wurtzite Al0.67Sc0.33N(0001) capacitor with short-circuited Mo(110) electrodes, 8 cation planes thick, ordered alloy with zigzag chains of the rarer cation, bcc Mo strained to fit the film, single domain, with Mg in place of all the outermost cations at its top interface, polarized toward the top interface, planes counted from the interface that the polarization points away from; r2SCAN+rVV10 (remark: not checked against measurements; an interface reacted); mean QTAIM charge of the cations in cation plane 7 2.22 e; mean QTAIM charge of the cations in cation plane 8 1.58 e
shorted capacitor of polar (Pca21) Hf0.5Zr0.5O2 (001) on Ti-ended TiN(111) and under Ta(110), 8 cation planes thick, ordered alloy, rock-salt TiN and bcc Ta strained to fit the film, abrupt single-domain model, polarization counted from cubic fluorite, polarized away from the top interface, planes counted from the interface that the polarization points away from; r2SCAN+rVV10 (remark: not checked against measurements; the film became distorted at an interface); mean QTAIM charge of the cations in cation plane 7 2.54 e; mean QTAIM charge of the cations in cation plane 8 1.96 e
tetragonal (P4mm) PbZr0.5Ti0.5O3(001) sandwiched between short-circuited Ni(001) electrodes, 17 cation planes thick, ending in (Zr,Ti)O2, ordered alloy, fcc Ni strained to fit the film, abrupt single-domain model, planes counted from the interface that the polarization points away from; r2SCAN+rVV10 (remark: not checked against measurements); mean QTAIM charge of the cations in cation plane 7 2.47 e; mean QTAIM charge of the cations in cation plane 8 1.40 e; mean QTAIM charge of the cations in cation plane 9 2.47 e; mean QTAIM charge of the cations in cation plane 10 1.40 e; mean QTAIM charge of the cations in cation plane 11 2.47 e; mean QTAIM charge of the cations in cation plane 12 1.40 e